tetragonal Ca3AgIn2(110) slab (P4/mmm), 13.1 Å slab
functional: HSE06
remark: doubtful: it includes the strain energy of another functional's geometry
surface energy: 0.6 J/m²

Cd2HgSe2Te (Cm), (010) surface, 11.0 Å film
functional: HSE06
surface energy: 0.2 J/m²

tetragonal Mg2Au3Bi(101) slab (P4/mmm), 15.8 Å slab
functional: r2SCAN+SOC
remark: doubtful: it includes the strain energy of another functional's geometry
surface energy: 0.8 J/m²

tetragonal LaNb2Al4(100) slab (I4/mmm), 14.0 Å slab
functional: r2SCAN+SOC
surface energy: 1.6 J/m²

tetragonal CrFe3Ir4(100) slab (I4/mmm), 9.3 Å slab
functional: PBEsol
remark: doubtful
surface energy: 3.2 J/m²

rhombohedral CdAlSbSe(11-20) slab (R3m), 19.5 Å slab
functional: HSE06
surface energy: 0.4 J/m²

rhombohedral ordered Sn0.25Ge0.75(11-20) slab (R-3), 15.5 Å slab
functional: HSE06
remark: doubtful: it includes the strain energy of another functional's geometry
surface energy: 0.7 J/m²

RbSb (P21/c), (010) surface, 10.7 Å film
functional: HSE06
remark: doubtful: it includes the strain energy of another functional's geometry
surface energy: 0.3 J/m²

Co4Ni3 (P63/m), (0001) surface, 7.9 Å film
functional: PET-OMat-S (machine-learned potential)
surface energy: 2.1 J/m²

trigonal Ti6In2N(10-10) slab (P-3m1), 15.3 Å slab
functional: r²SCAN
surface energy: 1.7 J/m²

Nb2O3 (R-3), (10-11) surface, 12.5 Å film
functional: r²SCAN
surface energy: 0.9 J/m²

scheelite LuPO4(001) slab, 13.7 Å slab
functional: HSE06
surface energy: 0.7 J/m²